First-principles data

We ran PBE on a neutral Y-on-Sc antisite (Y_Sc) (site 2 of 2) in Sc₂YInAl₂N₆ (P1, no. 1) (36-atom host supercell) and found that its mean outward shift of the defect site's first shell of neighbours is 0.124 Å and its largest shift of a host atom is 0.149 Å.

We ran PBEsol on a neutral missing Co atom (v_Co) in RuCoSi₂ (P2₁, no. 4) (32-atom host supercell) and found that its mean outward shift of the defect site's first shell of neighbours is -0.037 Å and its largest shift of a host atom is 0.146 Å.

We ran r2SCAN on a neutral H vacancy in AcH2 (Fm-3m) (48-atom cell) and found that its mean outward shift of the defect site's first shell of neighbours is 0.033 Å and its largest shift of a host atom is 0.033 Å.

When a neutral missing B atom (v_B) (site 8 of 8) in ordered W₀.₇₅Mo₀.₂₅B₂ (P3m1, no. 156) (48-atom host supercell) is calculated with PBEsol, the mean outward shift of the defect site's first shell of neighbours is -0.060 Å and the largest shift of a host atom is 0.060 Å.

We ran PBE on a neutral As-on-Al antisite (next to 4 P) in Ga2Al3P3As2 (Cm) (30-atom cell) and found that its mean outward shift of the defect site's first shell of neighbours is 0.142 Å and its largest shift of a host atom is 0.167 Å.

We ran PBE+D3(BJ) on a neutral Bi-on-Sb antisite (site 2 of 3) in BiSb3Se2Te4 (Cm) (30-atom cell) and found that its mean outward shift of the defect site's first shell of neighbours is 0.052 Å and its largest shift of a host atom is 0.074 Å.

We ran PBE on a neutral P-on-In antisite (P_In) in wurtzite InP (36-atom host supercell) and found that its mean outward shift of the defect site's first shell of neighbours is -0.150 Å and its largest shift of a host atom is 0.209 Å.

When a neutral missing Ir atom (v_Ir) in Al₂Ir (P4/mmm, no. 123) (24-atom host supercell) is calculated with PBE, the mean outward shift of the defect site's first shell of neighbours is -0.028 Å and the largest shift of a host atom is 0.094 Å.

We ran r2SCAN on a neutral Cl vacancy in Li3OCl (Pm-3m) (40-atom cell) and found that its mean outward shift of the defect site's first shell of neighbours is -0.014 Å and its largest shift of a host atom is 0.014 Å.

We ran PBE on a neutral missing Zn atom (v_Zn) (site 3 of 5) in ZnS (Cm, no. 8) (30-atom host supercell) and found that its mean outward shift of the defect site's first shell of neighbours is -0.033 Å and its largest shift of a host atom is 0.075 Å.

When a neutral Ba vacancy in BaTe2 (I4/mcm) (24-atom cell) is calculated with PBEsol, the mean outward shift of the defect site's first shell of neighbours is -0.056 Å and the largest shift of a host atom is 0.116 Å.

We ran PBE on a neutral Sc vacancy in Sc2H3P3O9 (P63/m) (34-atom cell) and found that its mean outward shift of the defect site's first shell of neighbours is 0.417 Å and its largest shift of a host atom is 0.660 Å.